As measured, BP (F-43m) has a shear modulus of 136 GPa and a Young's modulus of 324 GPa. BP (boron phosphide) (P4₂/mnm) was studied in DFT-PBEsol, where its arithmetic mean of the Voigt and Reuss shear moduli equals 122.7 GPa, its Hill Young's modulus E_H equals 291.4 GPa, its single-crystal elastic constant C11 equals 312.7 GPa, its single-crystal elastic constant C12 equals 86.02 GPa, its single-crystal elastic constant C13 equals 47.10 GPa and its single-crystal elastic constant C33 equals 414.3 GPa. Within DFT-HSE06, LaCo5P3 (Cmcm) is found to have a DOS within ~0.4 eV of E_F of 0.377 states/eV per atom.